Calculated properties

| crystal | space group | system | theory | calculated electronic band gap [eV] | measured |
|---|---|---|---|---|---|
| CdTe | P42/mnm, tetragonal | applied [001]–[110] shear of +3.38% | rev-vdW-DF2 | 0.6 | unstrained CdTe (zincblende, F-43m): band gap = 1.56 eV (300 K) |
| RuAgP | F-43m, cubic | - | DFT (r2SCAN) | 0.0 | - |
| Fr4HgP2 | R-3m, rhombohedral | - | hybrid DFT (HSE06) | 0.8 | - |
| ZrTiVN4 | Cmc21, orthorhombic | - | HISS | 0.0 | - |
| C20H20F6O4PS12 | P-1, triclinic | under uniaxial strain of -1.5% in the [010] direction | vdW-DF-cx | 0.0 | - |
| Ga4N2PAs | Cm, monoclinic | applied [010]–[100] shear of +2.25% | DFT (r2SCAN) | 0.0 | - |
| Co3Ga2Al | I4/mmm, tetragonal | ordering with I4/mmm symmetry, 67% of pairs unlike | DFT (PBEsol) | 0.0 | - |
| Rb2CaMgBi2 | P-4m2, tetragonal | - | hybrid DFT (HSE06) | 1.1 | - |
| Nb3WMo4 | P4/mmm, tetragonal | - | hybrid DFT (HSE06) | 0.0 | - |
| C10HgMn2O10 | P-1, triclinic | - | TASK | 3.4 | - |
| Ba4AsCl5 | Immm, orthorhombic | - | hybrid DFT (HSE06) | 2.3 | - |
| Sn3Si2GeN8 | Cm | at 10 GPa | DFT (PBEsol) | 1.4 | - |
| orthorhombic BaSi2 | Pnma, orthorhombic | - | TPSS | 0.9 | band gap = 1.3 eV (orthorhombic, BaSi2 type, 300 K, indirect; one of two listed values) |
| CsRbOsO4 | I-4 | - | r2SCAN+rVV10 | 1.8 | - |
| RbVS2O8 | C2/m | - | DFT (r2SCAN) | 0.5 | - |
| Na2Hg2CaBi2 | R-3m, rhombohedral | (0001) biaxial strain, ε = -2% | r2SCAN+SOC | 0.0 | - |